According to vdW-DF-C09, trigonal AlGaInN3 [No. 156] has a calculated smallest direct gap of 0.899 eV.
At the PET-OMat-S (machine-learned potential) level, hexagonal silver(I) telluride [No. 194] (remark: without LO-TO splitting) shows a highest zone-center phonon frequency of 107 cm⁻¹.
At the N12 level, VWP2 [Pmc21] shows a volume of 13.2 Å³ per atom.
According to HSE, Sc2NbZn [P4/mmm] has a volume of 19.8 Å³ per atom.
According to SevenNet-0 (machine-learned potential), orthorhombic NiMn3Lu2Ge4 [No. 21] has a transverse speed of sound in a polycrystal of 1.843 km/s and an elastic Debye temperature of 244.5 K.
At the LDA level, monoclinic TlHSe [No. 6] (remark: doubtful: the gap is so narrow that the bands may be inverted) shows a mean electron effective mass of 0.35 electron masses.
According to MACE-MPA-0 (machine-learned potential), Ba2Mg2P2O [I4/mmm] has a lowest optical phonon at the zone centre (negative if imaginary) of 74.14 cm⁻¹.
According to GGA-PBEsol, tetragonal Zr2LaKO6 [No. 123] has an elastic constant C33 of 347.8 GPa, an elastic constant C44 of 68.32 GPa, a Poisson's ratio (Hill average) of 0.280, a longitudinal speed of sound in a polycrystal of 7.198 km/s, a transverse speed of sound in a polycrystal of 3.982 km/s and an elastic Debye temperature of 549.4 K.